LaOBr3 [P21]
functional: r2SCAN+rVV10
calculated E_P at the smallest direct gap: 0.00 eV

HgF [I4/mmm]
functional: r2SCAN meta-GGA
calculated E_P at the smallest direct gap: 5.97 eV

LaNbN₂S [P4mm, no. 99], gap: HSE06, wavelength: 589, thickness: 500
functional: DFT (PBE)
calculated E_P at the smallest direct gap: 0.00 eV

KSn₃As₃ [Pnma, no. 62]
functional: r2SCAN+rVV10
calculated E_P at the smallest direct gap: 0.00 eV

double perovskite LiSr2ReO6 [Fm-3m]
functional: r2SCAN meta-GGA
calculated E_P at the smallest direct gap: 0.00 eV

Nb₂TeSI₂ [Imm2, no. 44], gap: G0W0, wavelength: 1064, thickness: 500
functional: r2SCAN+rVV10
calculated E_P at the smallest direct gap: 0.02 eV

Rb₂KTaOS₃ [Cm, no. 8], gap: HSE06, wavelength: 1064, thickness: 500
functional: r2SCAN meta-GGA
calculated E_P at the smallest direct gap: 1.17 eV

Ba₃SnH₂ [Cmcm, no. 63], gap: G0W0, wavelength: 1064, thickness: 500
functional: r2SCAN meta-GGA
calculated E_P at the smallest direct gap: 0.86 eV

Ba2MgMoO6 [Fm-3m], gap: G0W0, wavelength: 589, thickness: 500
functional: r2SCAN meta-GGA
calculated E_P at the smallest direct gap: 0.00 eV

AgMgF₅ [C2/c, no. 15]
functional: r2SCAN meta-GGA
calculated E_P at the smallest direct gap: 0.04 eV

Ba₂(O₂)F₂ [C2/m, no. 12]
functional: r2SCAN meta-GGA
calculated E_P at the smallest direct gap: 0.00 eV

Ba2ZnO2I2 [C2/m], gap: HSE06, wavelength: 589, thickness: 500
functional: r2SCAN+rVV10
calculated E_P at the smallest direct gap: 5.67 eV